Calculated properties

Formula & Case & Functional & Remark & Result \\
\hline
amorphous SiO$_{2}$ film surface with an areal OH density of 4.1/nm² & reaction O-H* + MoCl5 → O-MoCl4* + HCl at a full inhibitor layer of dichlorodimethylsilane (bound by SiMe2Cl2 + H* → SiC2H6Cl* + HCl; 2.8 per nm²), less one molecule per cell,, 1.45 nm² cell & rev-vdW-DF2//r2SCAN+rVV10 & not checked against measurements; one patch of a glass that a learned potential made; the slab has a lower form & apparent activation energy relative to the separated reactants 0.37 eV; E$_{TS}$ − E$_{IS}$, with the adsorbed state as initial state (IS) 0.95 eV; ΔE$_{TS}$ = E$_{TS}$(with inhibitor) − E$_{TS}$(without inhibitor), best site on each surface 0.68 eV; ΔE$_{r}$ for forming the adsorbed products from the non-interacting reactants -0.24 eV; E(separated products) − E(separated reactants) 0.02 eV \\
clean (0001) facet of Ru & reaction [C5H14NSi]* + Hf(NEtMe)4 → NEtMe* + [C5H14NSi]Hf(NEtMe)3* (Hf(NEtMe)4 = tetrakis(ethylmethylamido)hafnium) at a full inhibitor layer of (dimethylamino)trimethylsilane (bound by SiMe3(NMe2) → SiC5H14N* + ½ H2; 1.9 per nm²), 1.57 nm² cell & optB88-vdW//r2SCAN+rVV10 & not checked against measurements; from a constrained structure, not a true saddle & apparent activation energy relative to the separated reactants 1.89 eV; E$_{TS}$ − E$_{IS}$, with the adsorbed state as initial state (IS) 2.77 eV \\
bare Mo(110) & reaction SiH2(NEt2)2 → C8H21N2Si* + H* (by C-H scission; SiH2(NEt2)2 = bis(diethylamino)silane), 1.12 nm² cell & optB88-vdW//r2SCAN+rVV10 & r2SCAN+rVV10 missed its lab check on barriers & apparent activation energy relative to the separated reactants -2.43 eV \\
clean TiN (100) facet & reaction [C4H7O]* + Ru(dmbd)(CO)3 → [C4H7O]Ru(dmbd)(CO)2* + CO (Ru(dmbd)(CO)3 = tricarbonyl(2,3-dimethylbutadiene)ruthenium) at a full inhibitor layer of butanal (bound by butanal → C4H7O* + ½ H2; 5.6 per nm²), less one molecule per cell,, 1.78 nm² cell & optB88-vdW//r2SCAN+rVV10 & not checked against measurements; from a constrained structure, not a true saddle & apparent activation energy relative to the separated reactants 2.96 eV \\
amorphous Al$_{2}$O$_{3}$ film surface with an areal OH density of 7.2/nm² & reaction O-H* + Ru(tmm)(CO)3 → O-Ru(CO)3(tmm·H)* (Ru(tmm)(CO)3 = tricarbonyl(trimethylenemethane)ruthenium) at a full inhibitor layer of (dimethylamino)trimethylsilane (bound by SiMe3(NMe2) + H* → SiC3H9* + C2H7N; 2.7 per nm²), 1.11 nm² cell & optB88-vdW//r2SCAN+rVV10 & not checked against measurements; one patch of a glass that a learned potential made; the slab has a lower form & apparent activation energy relative to the separated reactants 1.96 eV; E$_{TS}$ − E$_{IS}$, with the adsorbed state as initial state (IS) 2.82 eV; ΔE$_{TS}$ = E$_{TS}$(with inhibitor) − E$_{TS}$(without inhibitor), best site on each surface 1.57 eV; ΔE$_{r}$ for forming the adsorbed products from the non-interacting reactants 1.08 eV \\
amorphous Si3N4 with 4.3 NH2 and 4.3 NH per nm² & reaction N-H* + HfCl4 → N-HfCl3* + HCl at a full inhibitor layer of acetylacetone (enol) (bound by Hacac + NH2* → C5H7O2* + NH3; 3.4 per nm²), 1.16 nm² cell & optB88-vdW//r2SCAN+rVV10 & not checked against measurements; an unconfirmed saddle; its edge-sharing tetrahedra may be unusually reactive; one patch of a glass that a learned potential made; the slab has a lower form & apparent activation energy relative to the separated reactants 1.62 eV; E$_{TS}$ − E$_{IS}$, with the adsorbed state as initial state (IS) 3.06 eV; ΔE$_{TS}$ = E$_{TS}$(with inhibitor) − E$_{TS}$(without inhibitor), best site on each surface 2.85 eV \\
clean (110) facet of W & reaction MoCl5 → MoCl5* (between the inhibitors) at a full inhibitor layer of butylamine (bound by BuNH2 → C4H10N* + ½ H2; 6.1 per nm²), less one molecule per cell,, 1.48 nm² cell & rev-vdW-DF2//r2SCAN+rVV10 & not checked against measurements; the top may be a constrained point on the way into the layer & apparent activation energy relative to the separated reactants -0.57 eV \\
amorphous Ta$_{2}$O$_{5}$ film surface with an areal OH density of 4.7/nm² & reaction O-H* + Hf(NMe2)4 → O-Hf(NMe2)3* + HNMe2 (Hf(NMe2)4 = tetrakis(dimethylamido)hafnium) at a full inhibitor layer of aniline (bound by aniline + OH* → C6H6N* + H2O; 3.9 per nm²), less one molecule per cell,, 1.27 nm² cell & ωB97M-V//r2SCAN+rVV10 & not checked against measurements; from a constrained structure, not a true saddle; one patch of a glass that a learned potential made; the slab has a lower form; the top may be a constrained point on the way into the layer & apparent activation energy relative to the separated reactants -0.87 eV \\
amorphous HfO$_{2}$ film surface with an areal OH density of 6.7/nm² & reaction O-H* + MoO2Cl2 → O-MoO2Cl* + HCl at a full inhibitor layer of (dimethylamino)trimethylsilane (bound by SiMe3(NMe2) + H* → SiC3H9* + C2H7N; 2.5 per nm²), 1.19 nm² cell & r2SCAN+rVV10 & not checked against measurements; an unconfirmed saddle; one patch of a glass that a learned potential made & apparent activation energy relative to the separated reactants -0.32 eV; E$_{TS}$ − E$_{IS}$, with the adsorbed state as initial state (IS) 0.88 eV; ΔE$_{TS}$ = E$_{TS}$(with inhibitor) − E$_{TS}$(without inhibitor), best site on each surface 0.79 eV \\
clean (111) facet of Cu & reaction [C2H3O2]* + MoCl5 → Cl* + [C2H3O2]MoCl4* at a full inhibitor layer of acetic acid (bound by AcOH → C2H3O2* + ½ H2; 6.7 per nm²), 1.48 nm² cell & rev-vdW-DF2//r2SCAN+rVV10 & not checked against measurements; a higher saddle may lie on the way; an unconfirmed saddle & apparent activation energy relative to the separated reactants 0.26 eV \\